DFT (r2SCAN) run on near-interfacial O vacancy in the am-Al2O3/ZnO(11-20) heterostructure, 3.8 Å into the ZnO from interface 1, at a site bonded to 4 Zn (remark: one site in one model; a metastable level in HSE06; the same calculation in HSE06 missed its lab check) finished: ε(+2/+1) − E_VBM, ZnO = 1.08 eV, ε(+1/0) − E_VBM, ZnO = 0.39 eV